HSE predicts that a Ga dangling bond (backed by two Sb and one O) near the interface of Al2O3 on Ga-terminated GaSb(001) (0.0 Å into the GaSb from interface 1, the upper cation-terminated (001) face of GaSb against Al2O3) (remark: one site in one model) has a net spin moment (charge state 0) of 1 μB, a length of the Ga atom's shortest bond, to O (charge state 0) of 1.877 Å, an intrinsic atomic orbital (IAO) charge of the Ga atom (charge state 0) of 0.29 e and a largest Hirshfeld spin of one atom, on Ga (charge state 0) of 0.38 μB.

G0W0@ωB97X-D3(BJ)//ωB97X-D3(BJ) gives gaseous TeCl(NEtMe) (name: chloro(ethylmethylamido)tellurium) a binding energy of occupied level 1 (counted from the highest, with levels of like energy grouped) of 8.2 eV.

r2SCAN molecular dynamics predicts that the recoil ejection of AlF from the surface of initially bare Al(111), then modified (added F: 7.3 per nm²) (kick along the outward normal to the group AlF as a whole, which has 3 Al-F bonds to the surface and whose Al lies 1.58 Å below the highest atom, 0.83 nm² cell at 0 K, one trajectory after a recoil of 9.413 eV) has a force pulling the AlF back (at 129.48 fs) of 0.13 eV/Å.

DD-PBE0 on HSE06 geometries predicts that Mn substituting for Al in AlN (charge -1, spin 5/2, about C3v symmetry, nucleus: Al with 4 N at 1.85 to 1.90 Å, 3.09 Å from the atom with the most spin, mean of 3 alike) (remark: the isotropic part lacks core polarization) has an isotropic ²⁷Al hyperfine coupling a of 2.56 MHz and an axial ²⁷Al hyperfine coupling b (A∥ = a + 2b) of 0.65 MHz.

r2SCAN+rVV10 gives the polar o-phase of Hf$_{0.5}$Zr$_{0.5}$O$_2$ (Pca2₁) (uniform switching with polar-spacer interchange, (101) film, ε$_{biax}$ = 0%, one quasirandom Hf$_{16}$Zr$_{16}$O$_{64}$ cell) (remark: another path to the same state is lower) a volume per cation site (at the transition state) of 35.36 Å³ and a theoretical band gap (at the transition state) of 4.98 eV.

HSE06 on r2SCAN+rVV10 geometries gives rutile-phase TiO$_2$ containing 1 In in place of Ti and 1 Cl in place of O per 16 formula units (lowest-energy configuration in the search, zero-stress geometry, symmetry Cm) (remark: not checked against measurements; the rutile cell can't hold a distortion that may lower it) a theoretical band gap of 3.48 eV.

ωB97X-D3(BJ) gives the gas-phase silylation Hf(N(CH3)2)3Cp + SiH4 → Hf(N(CH3)2)2(SiH3)Cp + HN(CH3)2 a Hf-Si distance (new bond in the first product) of 2.72 Å, a Hf-Si Mayer bond order (new bond in the first product) of 0.91, a Hirshfeld charge on the Hf in the first product of 0.52 e, a H-N distance (new bond in the second product) of 1.01 Å and a H-N Mayer bond order (new bond in the second product) of 0.98.

r2SCAN molecular dynamics gives the recoil ejection of HfF from the surface of rearranged form of amorphous HfO2 with F, then modified (added HF: 1.7 per nm²) (12.23 eV kick of the HfF group as a whole away from the surface along its normal, attached through 4 Hf-F and 1 Hf-O bonds, Hf 1.84 Å below the topmost atom, 1.19 nm² cell at 0 K, one trajectory, fragment = kicked atoms with any co-departing ligands, minus dropped ones) (remark: may be off, as the trajectory didn't conserve energy well; a learned potential made the glass) a force pulling the departing fragment back (at 16.3 fs) of 6.72 eV/Å, a force pulling the departing fragment back (at 32.8 fs) of 8.60 eV/Å, a force pulling the departing fragment back (at 56.8 fs) of 4.59 eV/Å, a force pulling the departing fragment back (at 92.8 fs) of -0.45 eV/Å, a force pulling the departing fragment back (at 127.3 fs) of -1.25 eV/Å and a force pulling the departing fragment back (at 157.3 fs) of 1.26 eV/Å.

RPBE//rev-vdW-DF2 gives the decomposition of surface-bound IrCl₃ to surface-bound IrCl₂ and Cl on Si-terminated IrSi(011) (b < a < c) bearing an I precoverage of 8.3 per nm² (1.57 nm² cell) (remark: the layer rearranges into a higher form than its reference, and a lower one may exist; it may split as it lands; only an estimate, as no saddle converged) an activation barrier from the adsorbed reactant of 0.31 eV.

DD-RSH-CAM predicts that interstitial Ti in Si2CN4 (Aea2) (remark: a lower state may be missing; this method missed its lab check on levels) has an emission width at 300 K (electron capture at charge +2) of 0.86 eV.

r²SCAN predicts that a Ga atom (bonded to 4 O; 3.95 Å from the defect) (the lower in coupling of 2 such) at interstitial H (charge -1; as a hydroxyl; nearest metals Ga at 2.5 Å, In at 2.7 Å, Ga at 3.1 Å, In at 3.2 Å and Ga at 3.2 Å) in amorphous InGaO_x (In/Ga = 1/2) (remark: such values missed their lab check; a learned potential made the glass; the structure isn't a minimum in HSE06; metals trap two of the electrons, and in HSE06 such forms are almost never as stable as charge +1; includes a lasting rearrangement of the glass) has a quadrupole coupling C_Q of ⁷¹Ga of 13.6 MHz and a field-gradient asymmetry η of 0.65.

HISS predicts that N on O's site near the interface of amorphous SiO2 on amorphous InGaZnO4 (3.0 Å into the amorphous InGaZnO4 from interface 1, at a site bonded to 1 Ga + 1 In + 2 Zn, Fermi level at the VBM of amorphous InGaZnO4, against N2 molecules and O2 molecules) (remark: one site in one model; includes a wider rearrangement of the stack; an unsure charge correction; its depth differs with its charge; not checked against measurements) has a formation energy (charge +3) of -2.71 eV.

r²SCAN gives O on P's site next to O on P's site in zinc-blende InP (F-43m) (charge +2, C2v symmetry, local vibrational mode: the highest of 6, shared by the defect's O and O) (remark: the structure may be metastable in r2SCAN) a harmonic wavenumber of 418 cm-1, a harmonic wavenumber (64-site cell, one k-point) of 422 cm-1 and a harmonic wavenumber (¹⁸O in place of ¹⁶O at both of the defect's O) of 395 cm-1.

r2SCAN ΔSCF predicts that an O atom (neighbours Ga at 1.88 Å (which has 4 O), In at 2.09 Å (6 O), In at 2.21 Å (4 O); 2.35 Å from the defect) at an O vacancy with one H 2.1 Å away (charge -1; as H on metal; the missing O was bonded to 1 In and 2 Ga; the metals nearest to the vacant site are Ga at 1.4 Å, In at 1.7 Å, Ga at 2.5 Å, Ga at 3.4 Å and Ga at 3.4 Å) in amorphous InGaO_x (In/Ga = 1/1) (remark: not checked against measurements; a learned potential made the glass; the structure isn't a minimum in HSE06; metals trap two of the electrons, and in HSE06 such forms are almost never as stable as charge +1; without the cell's charged background, about 0.2 eV higher per unit of positive charge) has a core-level O 1s binding-energy shift (relative to its element's mean in the defect-free film) of -0.92 eV.

r2SCAN+rVV10 predicts that a gain peak (mostly the O-H stretch of hydrogen-bonded OH bonded to Si) in the infrared difference spectrum (after less before, reacting groups only, field normal to the surface, 20 cm-1 line width) of the step O-SiMe3* + WF6 → O-WF5* + SiMe3F (earlier: SiMe3(NMe2) binds at O-H and loses NMe2 as HNMe2) on Q³ α-cristobalite SiO$_2$(101) surface (4.9 SiOH nm⁻²) (A$_{cell}$ = 1.6 nm²) (remark: such values missed their lab check in r2SCAN+rVV10; the product may have lower forms) has a harmonic wavenumber of 3787 cm-1.

r2SCAN+rVV10 gives 6-atom rhenium cluster on the (111) surface of iridium (lowest-energy 3D or upright configuration) a shortest Re-Re distance within the cluster of 2.35 Å, a shortest distance to a surface Ir atom of 2.53 Å, a net Bader charge on the cluster of 1.66 e, a net Hirshfeld spin moment on the cluster of 1.4 μB and an adhesion energy against the free cluster frozen in this shape (positive if bound) of 19.54 eV.

r²SCAN gives TaSi$_2$ (P6$_2$22, No. 180) (C40-type structure, tensile axis [2$\bar{1}$$\bar{1}$0], uniaxial stress state) a strain energy (at 15% tensile strain) of 240.3 meV/atom, a strain energy (at 17.5% tensile strain) of 303.8 meV/atom, a strain energy (at 20% tensile strain) of 367.3 meV/atom and a strain energy (at 22.5% tensile strain) of 429.2 meV/atom.

harmonic transition-state theory on optB88-vdW//rev-vdW-DF2 predicts that the step HCOOH* → COOH* + H* on DMPD-precovered Ru(10$\bar{1}$5) (1.2 DMPD/nm²) (1.69 nm² cell, dmpd: 2,4-dimethylpentadienyl) (remark: the same calculation in rev-vdW-DF2 missed its lab check on clean surfaces' barriers; any barrier to entering the layer is left out) has a log10 of the reaction probability per collision from the gas (300 °C, if the layer doesn't block it) of 0.0.

HSE predicts that O interstitial near the amorphous Al$_2$O$_3$/amorphous In$_3$GaZn$_2$O$_8$ interface (3.4 Å from interface 2 inside amorphous In$_3$GaZn$_2$O$_8$, coordinated by 1 In + 1 O + 1 Zn in the 0 charge state and by 1 In + 2 Zn in the -2 state) (remark: one site in one model; a metastable level; the glass itself may hold the carrier; the defect moves or rebonds away from this site; not converged with the cell's size; its depth differs with its charge; this method missed its lab check; includes rebonding) has a vertical level above valence band of amorphous In3GaZn2O8 (charge -1 to -2) of 3.19 eV, a relaxation energy after the vertical transition (charge -1 to -2) of 2.40 eV and a mass-weighted displacement ΔQ between the charge states (-1/-2) of 9.9 amu^½ Å.

PBEsol on HSE06 geometries predicts that O substituting for As complexed with H at an interstitial site in GaAs (charge +1, spin 1/2, about Cs symmetry, nucleus: O with 1 H at 0.99 Å and 2 Ga at 2.02 to 2.03 Å, part of the defect, 3.24 Å from the atom with the most spin) (remark: this charge is never the stable one) has an isotropic ¹⁷O hyperfine coupling a of -96.0 MHz, an axial ¹⁷O hyperfine coupling b (A∥ = a + 2b) of -7.60 MHz, a quadrupole coupling eQVzz/h of ¹⁷O of 6.63 MHz and a net spin on the atom (in its Voronoi cell) of 0.053 electrons.

HSE06 ΔSCF on r2SCAN geometries gives an O atom (neighbours Ga at 1.84 Å (which has 4 O), Ga at 1.93 Å (5 O), Zn at 2.02 Å (4 O); 2.47 Å from the defect) at an O vacancy with one H 2.4 Å away (charge -1; as H on metal; the missing O was bonded to 1 Ga and 2 Zn; the metals nearest to the vacant site are Ga at 1.4 Å, Zn at 1.6 Å, Zn at 1.7 Å, Ga at 3.3 Å and Ga at 3.4 Å) in amorphous GaZnO_x (Ga/Zn = 1/1) (remark: not checked against measurements; a learned potential made the glass; metals trap two of the electrons; without the cell's charged background, about 0.2 eV higher per unit of positive charge) a core-level O 1s binding-energy shift (relative to its element's mean in the defect-free film) of -0.76 eV.

B2GP-PLYP-D3(BJ)//ωB97X-D3(BJ) gives the gas-phase dissociative electron attachment e⁻ + VCl3(OtBu) → VCl3 + OtBu⁻ (remark: not checked against measurements) a thermochemical threshold energy at 0 K of 2.03 eV.

HSE gives Se substituting for O in monoclinic ZrO$_2$ (P2$_1$/c, No. 14) (charge -1, spin 1/2, on the O site with 3 Zr at a mean 2.09 Å, about C1 symmetry, nucleus: O with 4 Zr at 2.14 to 2.28 Å, 2.14 Å from the atom with the most spin) an isotropic ¹⁷O hyperfine coupling a of 1.79 MHz, an axial ¹⁷O hyperfine coupling b (A∥ = a + 2b) of -6.10 MHz, a quadrupole coupling eQVzz/h of ¹⁷O of -0.42 MHz, a field-gradient asymmetry η of 0.05, a net spin on the atom (in its Voronoi cell) of 0.067 electrons and a net p spin on the atom (in its PAW sphere) of 0.013 electrons.

r2SCAN+rVV10 gives a neutral N atom on C's site in (110) diamond surface with H coverage (lateral cell area of 1.07 nm²) (remark: a carrier lies partly on the slab's underside; the deep dopant isn't neutral, so it depends on that reference) a Bader charge of the N atom (in the top atomic layer, without that site's H) of -1.00 e.

r²SCAN gives a Ga atom (bonded to 4 O; 3.90 Å from the defect) at interstitial H (charge -1; as a hydroxyl; nearest metals Zn at 2.3 Å, Ga at 2.5 Å, In at 2.7 Å, In at 3.0 Å and Ga at 3.1 Å) in non-crystalline In–Ga–Zn oxide with [In]:[Ga]:[Zn] = 2:3:1 (remark: not checked against measurements; a learned potential made the glass; it may ionize in a larger cell; metals trap two of the electrons, and in HSE06 such forms are almost never as stable as charge +1; includes a lasting rearrangement of the glass; without the cell's charged background, about 0.2 eV higher per unit of positive charge; with the core hole its sign may differ) an initial-state Ga 1s binding-energy shift (relative to its element's mean in the defect-free film) of -0.11 eV and an initial-state Ga 1s binding-energy shift (relative to the same atom without the defect) of -0.07 eV.

PBEsol on HSE06 geometries predicts that Rh substituting for In in cubic In$_2$O$_3$ (charge +1, spin 1/2, on the In site with 6 O at a mean 2.18 Å, about Ci symmetry, nucleus: In with 6 O at 2.13 to 2.24 Å, 3.34 Å from the atom with the most spin, mean of 2 alike) has a quadrupole coupling eQVzz/h of ¹¹⁵In of 131 MHz and a net spin on the atom (in its Voronoi cell) of -0.001 electrons.

r2SCAN+rVV10 gives a 3-atom palladium nucleus on the clean TaC(100) surface (most stable cluster geometry obtained, surface reaction not included) (remark: this method missed its lab check; this method wrongly makes the bulk metal magnetic) an energy per atom relative to the bulk metal of 0.43 eV.

HSE gives Mg substituting for Si complexed with F at an interstitial site in 4H-SiC (P6$_3$mc, No. 186) (4H polytype, charge 0, spin 1/2, on the quasi-cubic site of Si, about Cs symmetry, nucleus: Mg with 1 F at 1.79 Å, 4 C at 2.02 to 2.29 Å and 3 Si at 2.56 to 2.64 Å, part of the defect, 2.19 Å from the atom with the most spin) (remark: the isotropic part lacks core polarization) an isotropic ²⁵Mg hyperfine coupling a of 1.69 MHz and an axial ²⁵Mg hyperfine coupling b (A∥ = a + 2b) of -2.90 MHz.

HSE06-D3(BJ)//r2SCAN+rVV10 gives the reaction F* + H* → HF(g) (recombinative desorption) at neighbouring atoms of two dimers in one row (Ge-F and Sn-H) on otherwise unpassivated Ge(001)-(2×1) (lateral cell area of 2.56 nm²) (remark: r2SCAN+rVV10 missed its lab check on barriers) an activation barrier of 1.44 eV and a reverse barrier (from the adsorbed products) of 0.83 eV.

ωB97M-V/SMD//B3LYP-D4 with no outer waters gives the aqueous conversion of [Fe(C4H5NO4)(H2O)3]⁺ (distorted octahedral, sextet, ligand bound by 1 amine N and 2 carboxyl O) to [Fe(C4H6NO4)(OH)(H2O)2]⁺ (octahedral, sextet, ligand bound by 1 amine N and 2 carboxyl O, protonated at carboxyl O) (balanced by liquid water; ligand, in any protonation state: iminodiacetate) (remark: not checked against measurements) a standard Gibbs energy change at 25 °C of 18.2 kJ/mol.

PBEsol ΔSCF on HSE06 geometries predicts that a Ge atom (bonded to 3 Ge at 2.46 to 2.52 Å; 0.0 Å from the defect's centre; 0.6 Å into the Ge from the interface) at a Ge dangling bond (backed by three Ge) (charge -1; 0.6 Å into the Ge from the interface) in a stack of GeO$_2$/Ge(001) interface (remark: atoms' shifts narrowly missed their lab check; one small model of the interface) has a core-level Ge 2p binding-energy shift (relative to the same atom without the defect) of -0.78 eV, an initial-state part of the Ge 2p shift (relative to the same atom without the defect) of -0.68 eV and a final-state (screening) part of the Ge 2p shift (relative to the same atom without the defect) of -0.10 eV.

HSE06 on r2SCAN geometries gives an extra Ge atom in hydrogenated amorphous silicon carbide (SiC:H) with 42% H (q = 0, mean over supercells) (remark: not checked against measurements; the glass is a bond-switching model; an electronic state is unsure) a barrier to migrate 10 Å from its lowest site of 3.44 eV.